DFT results

Task: estimate the SG4 result for tetragonal Cu2ZnZrSe4 in I-42m.
Answer: volume per atom 22.5 Å^3/atom

Q: What does DFT (r2SCAN) give for the (001) surface of Y3Cu4Si2 in C2/m (7.7 Å film)?
A: The mean nearest-neighbor separation is 2.491 angstrom, the distance between the top and bottom atomic planes of the slab is 5.528 angstrom and the minimum interatomic distance is 2.280 angstrom.

Q: What does r²SCAN+D3(BJ) give for the (110) facet of tetragonal zinc carbodiimide in I-42d (film thickness 6.2 Å) (remark: doubtful: the cells may differ in a second way, such as a distortion that only some of them made, so their differences needn't come from the stated change)?
A: The ionization potential (IP) is 6.39 eV.

Q: What does DFT-PBEsol give for a substitutional Bi impurity at the S site (site 1 of 3) in wurtzite-stannite CZGS (1/16 substitution) (remark: doubtful: the moment doesn't fit the electron count, so bands are partly filled on this k-mesh)?
A: The net μ_spin per cell is 0.852 μ_B and the maximum spin magnetic moment on a single atom is 0.154 μ_B.

Task: estimate the hybrid DFT (HSE06) result for a substitutional Ge impurity at the Si site in orthorhombic Pd4Si in Fdd2 (12.5% Ge doping) (remark: doubtful: the cells may differ in a second way, such as a distortion that only some of them made, so their differences needn't come from the stated change).
Answer: D(E) averaged from about 0.4 eV below to about 0.4 eV above EF 0.319 states/eV per atom

Q: What does HSE06+D3(BJ) give for a substitutional Si impurity at the As site (site 1 of 3) in monoclinic SbAs3Te6 in P21/m (1/12 substitution) (remark: doubtful: it includes the strain energy of another functional's geometry)?
A: The substitution energy is 0.23 eV.

Q: What does DFT (r2SCAN) give for the (11-20) facet of rhombohedral Ga3Al2P2Sb3 in R3m (film thickness 6.2 Å)?
A: The calculated direct band gap is 0.513 eV.

Q: What does r²SCAN+SOC give for a substitutional Mo impurity at the Pd site (site 1 of 2) in D022 TaPd3 (1/27 substitution)?
A: The D(E) averaged from about 0.4 eV below to about 0.4 eV above EF is 0.445 states/eV per atom.

Task: estimate the r²SCAN+D3(BJ)-ATM result for triclinic PdSi7O16 in P1 (pair arrangement: intermediate) (remark: doubtful: it includes the strain energy of another functional's geometry).
Answer: binding energy Eb of the defect pair (negative for attraction) 0.093 eV

Task: estimate the DFT (LDA) result for an ultrathin sheet of monoclinic copper metagermanate in C2/m (1-layer) (remark: not the ground state).
Answer: net magnetic moment μ 0.20 μB per atom

Task: estimate the HSEsol result for the (010) facet of orthorhombic LaPTe in Pnma (film thickness 4.0 Å).
Answer: conduction band minimum below the vacuum level 4.41 eV

Q: What does PET-OMat-S (machine-learned potential) give for the (001) facet of tetragonal Ag8Sn in I4/mmm (film thickness 6.1 Å)?
A: The surface energy γ is 0.76 J/m^2.

Task: estimate the r²SCAN+rVV10 result for the (100) surface of AgIn8 in I4/mmm (9.8 Å film).
Answer: D(E) averaged from about 0.2 eV below to about 0.2 eV above EF 0.355 states/eV per atom

Q: What does r²SCAN+D3(BJ) give for a substitutional Sb impurity at the S site in monoclinic Mg6SSe5 in C2/m (1/4 substitution)?
A: The net μ_spin per cell is 1 μ_B and the maximum spin magnetic moment on a single atom is 0.346 μ_B.

Q: What does PET-OMat-S (machine-learned potential) give for orthorhombic ordered Rb2In0.5Ga2.5 in Imm2?
A: The highest Γ-point phonon frequency of the simulation cell is 227.8 1/cm.

Task: estimate the DFT (r2SCAN) result for tetragonal Ag5Al3 in P-4m2.
Answer: unit-cell edge length a 3.982 angstrom and unit-cell edge length c 8.262 angstrom

Task: estimate the DFT-PBEsol result for hexagonal Sc2Co3Al in P63/mmc.
Answer: calculated VBM–CBM gap 0.00 eV

Task: estimate the PET-MAD-S 1.6 (machine-learned potential) result for a substitutional Te impurity at the Sb site (site 2 of 3) in rhombohedral In4Ga3Sb7 in R3 (1/14 substitution).
Answer: substitution energy -0.21 eV

Q: What does DFT-PBEsol give for La2CrNiO6 in R-3?
A: The volume per atom is 11.3 Å^3/atom.

Q: What does DFT (r2SCAN) give for A15 Mo3Sn in Pm-3n?
A: The D(E) averaged from about 0.4 eV below to about 0.4 eV above EF is 0.552 states/eV per atom.

Q: What does DFT (r2SCAN) give for Ag substituting for Cu in KNaCuAs in P21/m (1 in 8)?
A: The substitution energy is -0.03 eV.

Q: What does hybrid DFT (HSE06) give for the (110) surface of PtNiCu3 in Imm2 (4.2 Å film)?
A: The calculated VBM–CBM gap is 0.00 eV.

Q: What does TASK give for orthorhombic CCdTS in Fmm2?
A: The conduction-band effective mass is 0.17 mₑ.

Task: estimate the DFT-PBEsol result for monoclinic Ca2ScAl2Se6 in C2.
Answer: volume per atom 23.1 Å^3/atom

Task: estimate the revTPSS result for a sheet of Ge2O3.
Answer: calculated largest energy gap near the Fermi level 3.928 eV and calculated energy of the lowest unoccupied state relative to the highest occupied state 3.928 eV

Task: estimate the MEAM (force field) result for the (010) facet of orthorhombic MnFe2Co3 in Cmmm (film thickness 12.0 Å).
Answer: surface energy γ 2.05 J/m^2

Q: What does PET-OMAD-S (machine-learned potential) give for Al3BP3As in Pmm2 (remark: without LO-TO splitting)?
A: The maximum zone-center phonon frequency (no LO-TO splitting) is 620 1/cm.

Q: What does DFT (r2SCAN) give for the (001) surface of Sr3SiO in Pnma (10.6 Å film)?
A: The surface energy γ is 0.64 J/m^2.

Task: estimate the PET-MAD-S 1.6 (machine-learned potential) result for hexagonal Hf4InC2As in P-6m2.
Answer: compression modulus 139 GPa

Q: What does hybrid DFT (HSE06) give for a neutral Zr vacancy (site 2 of 2) in hexagonal Zr4InC2Se in P-6m2 (32-atom cell, μi = μi(pure element)) (remark: doubtful: it includes the strain energy of another functional's geometry)?
A: The defect formation energy is 5.78 eV.

Q: What does r²SCAN0 give for orthorhombic CaAg2SiS4 in I222?
A: The photon energy at which the absorption coefficient reaches 10 μm⁻¹ is 4.391 eV, the R(589 nm) is 16.25 %, the optical constant n at 589 nm is 2.350, the optical extinction coefficient at a wavelength of 589 nm is 0.000, the optical constant n at 193 nm is 2.776 and the optical extinction coefficient at a wavelength of 193 nm is 1.325.

Q: What does hybrid DFT (HSE06) give for a neutral Co-on-Pt antisite in CoPtGe2 in P21/m (32-atom cell)?
A: The D(E) averaged from about 0.4 eV below to about 0.4 eV above EF is 0.204 states/eV per atom.